Simulation summary

At the PBEsol level, Zr6In2N in P4/mmm, No. 123 shows a formation enthalpy of -0.67 eV per atom. According to PBEsol, Mn2CuAl5 in Amm2, No. 38 has a formation enthalpy of -0.17 eV per atom. According to MS0, Hf2TaGe6 in C222, No. 21 (remark: doubtful: it includes the strain energy of another functional's geometry) has a formation enthalpy of -0.43 eV per atom. According to optB88-vdW, Mn2Au3Al in P4mm, No. 99 (remark: doubtful: it includes the strain energy of another functional's geometry) has a formation enthalpy of -0.10 eV per atom. According to HSE06, Ba2Zn2As2O in I4/mmm, No. 139 (remark: doubtful: it includes the strain energy of another functional's geometry) has a formation enthalpy of -1.06 eV per atom. At the HSE06+D3(BJ) level, C6H12N4O8Ge in P-1, No. 2 (remark: doubtful: the cell isn't fully relaxed) shows a formation enthalpy of -0.34 eV per atom. According to MACE-MPA-0 (machine-learned potential), BaSrTl4Te4 in P2/m (remark: doubtful: it includes the strain energy of another functional's geometry) has a formation enthalpy of -0.88 eV per atom. At the PET-MAD-S 1.6 (machine-learned potential) level, BaCaMg4As4 in Cmme, No. 67 shows a formation enthalpy of -1.02 eV per atom. At the PBEsol level, Y5ScAl2O2 in Amm2, No. 38 shows a formation enthalpy of -1.41 eV per atom. At the r2SCAN level, MgTl2HfTe4 in P4/nbm, No. 125 shows a formation enthalpy of -0.71 eV per atom. According to LDA, Fe2S3 in P-31c, No. 163 (remark: doubtful: it includes the strain energy of another functional's geometry) has a formation enthalpy of -0.68 eV per atom. According to r²SCAN+rVV10, Cs2MnF4 in I4/mmm (remark: not the ground state) has a formation enthalpy of -3.03 eV per atom.